| crystal | space group | system | method | remark | result |
|---|---|---|---|---|---|
| In3Sb2As | P3m1, #156 | +1.5% shear, axes [0001] and [11-20] | SevenNet-0 (machine-learned potential) | - | energy relative to the unstrained structure 0.290 meV atom⁻¹; shear component of the stress tensor 0.181 GPa |
| NiAgCu2 | I-4m2, #119 | uniaxially strained by +1.2% along [110] | PET-MAD-S 1.6 (machine-learned potential) | - | energy relative to the unstrained structure 0.727 meV atom⁻¹; uniaxial stress σ (positive in tension) 1.579 GPa |
| Sc4YN5 | I4/mmm, #139 | uniaxially strained by -0.5% along [001] | PET-OMat-S (machine-learned potential) | - | energy relative to the unstrained structure 0.330 meV atom⁻¹; uniaxial stress σ (positive in tension) -1.700 GPa |
| MgZnO2 | Pmn2_1, #31 | uniaxially strained by -1.5% along [001] | rigid-ion Morse (force field) | - | energy relative to the unstrained structure 0.492 meV atom⁻¹; uniaxial stress σ (positive in tension) -0.816 GPa |
| HfZrNb2O8 | Amm2 | +2% biaxial strain in the (001) plane, other dimensions held | PBEsol | - | energy relative to the unstrained structure 15.86 meV atom⁻¹; mean in-plane stress σ∥ (positive = tensile) 11.92 GPa |
| Sr2RuNbO6 | P4/mmm, #123 | uniaxially strained by -1% along [110] | MACE-MPA-0 (machine-learned potential) | - | energy relative to the unstrained structure 0.717 meV atom⁻¹; uniaxial stress σ (positive in tension) -1.731 GPa |
| potassium hexachlorostannate | P2_1/c, #14 | under biaxial strain of +1.6% in the (010) plane | PBEsol | - | energy relative to the unstrained structure 0.542 meV atom⁻¹; mean in-plane stress σ∥ (positive = tensile) 0.246 GPa |
| Ga2TeSe | R3m | -2.25% biaxial strain in the (0001) plane | PBE+D3(BJ) | - | energy relative to the unstrained structure 8.779 meV atom⁻¹; mean in-plane stress σ∥ (positive = tensile) -2.292 GPa |
| WAsBr | - | sheet, -1% biaxial strain in its plane | PET-OMat-S (machine-learned potential) | - | energy relative to the unstrained structure 1.738 meV atom⁻¹; average in-plane stress σ2D (+ tensile, − compressive) -0.825 N/m |
| NiSnNb2O8 | C2/m, #12 | +1% biaxial strain parallel to (001), zero out-of-plane strain | PET-OMat-S (machine-learned potential) | - | energy relative to the unstrained structure 2.011 meV atom⁻¹; mean in-plane stress σ∥ (positive = tensile) 2.213 GPa |
| WMoSi4 | P4/mmm, #123 | [110] axis strained by +2%, remaining dimensions unchanged | PET-OMat-S (machine-learned potential) | - | energy relative to the unstrained structure 6.938 meV atom⁻¹; uniaxial stress σ (positive in tension) 7.983 GPa |
| Hf4ZnSn | C2/m, #12 | under biaxial strain of -3% in the (001) plane | PET-OMat-S (machine-learned potential) | - | energy relative to the unstrained structure 18.77 meV atom⁻¹; mean in-plane stress σ∥ (positive = tensile) -4.244 GPa |
| GeSiO4 | Cmmm | -1.2% uniaxial strain along [001] | MACE-MPA-0 (machine-learned potential) | - | energy relative to the unstrained structure 1.964 meV atom⁻¹; uniaxial stress σ (positive in tension) -5.963 GPa |
| WMoO4 | P-6m2 | -3% biaxial strain in the (0001) plane, other dimensions held | PBE+D3(BJ) | doubtful | energy relative to the unstrained structure 47.86 meV atom⁻¹ |
| GaAl3As4 | Amm2, #38 | under biaxial strain of -2.4% in the (100) plane | PET-MAD-S 1.6 (machine-learned potential) | - | energy relative to the unstrained structure 12.14 meV atom⁻¹; mean in-plane stress σ∥ (positive = tensile) -3.637 GPa |
| TiRuIrAl | P4mm | +2% uniaxial strain along [110] | PBEsol | - | energy relative to the unstrained structure 5.075 meV atom⁻¹; uniaxial stress σ (positive in tension) 6.297 GPa |
| rock-salt erbium antimonide | - | under biaxial strain of -2% in the (111) plane | SevenNet-l3i5 (machine-learned potential) | - | energy relative to the unstrained structure 5.199 meV atom⁻¹; mean in-plane stress σ∥ (positive = tensile) -1.429 GPa |
| Ag11CuSn4 | Pm, #6 | -3% biaxial strain parallel to (001), zero out-of-plane strain | PBE | - | energy relative to the unstrained structure 21.90 meV atom⁻¹; mean in-plane stress σ∥ (positive = tensile) -6.606 GPa |
| TiWSi4 | Amm2 | +1.6% biaxial strain in the (001) plane, other dimensions held | SevenNet-0 (machine-learned potential) | - | energy relative to the unstrained structure 7.878 meV atom⁻¹; mean in-plane stress σ∥ (positive = tensile) 5.339 GPa |
| TiWO5 | Amm2, #38 | under biaxial strain of -2.4% in the (001) plane | PET-OMAD-S (machine-learned potential) | - | energy relative to the unstrained structure 23.37 meV atom⁻¹; mean in-plane stress σ∥ (positive = tensile) -11.52 GPa |
| GeSi4C5 | Cm, #8 | +4.5% biaxial strain parallel to (100), zero out-of-plane strain | PET-OMat-S (machine-learned potential) | - | energy relative to the unstrained structure 50.79 meV atom⁻¹; mean in-plane stress σ∥ (positive = tensile) 14.99 GPa |
| ZrSi2O6 | C2, #5 | uniaxially strained by +2.4% along [010] | PET-MAD-S 1.6 (machine-learned potential) | - | energy relative to the unstrained structure 1.355 meV atom⁻¹; uniaxial stress σ (positive in tension) 1.174 GPa |
| BaSrW2O8 | I-4, #82 | under biaxial strain of +2.25% in the (001) plane | LAK | - | energy relative to the unstrained structure 5.277 meV atom⁻¹; mean in-plane stress σ∥ (positive = tensile) 2.567 GPa |
| CuPt7 | Fm-3m, #225 | uniaxially strained by -1% along [110] | GFN1-xTB (tight binding) | - | energy relative to the unstrained structure 0.112 meV atom⁻¹; uniaxial stress σ (positive in tension) -0.393 GPa |
| CuPt-ordered Ga2PAs | R3m, #160 | under biaxial strain of +1% in the (0001) plane | PBEsol | - | energy relative to the unstrained structure 2.141 meV atom⁻¹; mean in-plane stress σ∥ (positive = tensile) 1.711 GPa |
| rock-salt TiC | Fm-3m | +1% biaxial strain in the (111) plane | GFN1-xTB (tight binding) | - | energy relative to the unstrained structure 3.017 meV atom⁻¹; mean in-plane stress σ∥ (positive = tensile) 4.798 GPa |
| W3MoO12 | Pmm2, #25 | under biaxial strain of -4.5% in the (001) plane | PET-OMat-S (machine-learned potential) | - | energy relative to the unstrained structure 77.59 meV atom⁻¹; mean in-plane stress σ∥ (positive = tensile) -17.20 GPa |
| CoNi3Ge2Si2 | Pm | +1.6% biaxial strain in the (010) plane | PET-OMat-S (machine-learned potential) | - | energy relative to the unstrained structure 2.173 meV atom⁻¹; mean in-plane stress σ∥ (positive = tensile) 1.772 GPa |
| wurtzite gallium nitride | P6_3mc, #186 | +1.8% shear, axes [0001] and [11-20] | PBE | - | energy relative to the unstrained structure 1.061 meV atom⁻¹; shear component of the stress tensor 1.607 GPa |
| BaCaTi2O6 | P4/mmm, #123 | under biaxial strain of +1% in the (001) plane | PET-MAD-S 1.6+D3(BJ) (machine-learned potential) | - | energy relative to the unstrained structure 2.753 meV atom⁻¹; mean in-plane stress σ∥ (positive = tensile) 3.632 GPa |
| ScGaB2N4 | P-42m, #111 | uniaxially strained by +1.6% along [110] | SevenNet-0 (machine-learned potential) | - | energy relative to the unstrained structure 2.187 meV atom⁻¹; uniaxial stress σ (positive in tension) 4.755 GPa |
| In5PAs4 | I-4m2 | +3% biaxial strain in the (001) plane | PBE | - | energy relative to the unstrained structure 10.75 meV atom⁻¹; mean in-plane stress σ∥ (positive = tensile) 1.944 GPa |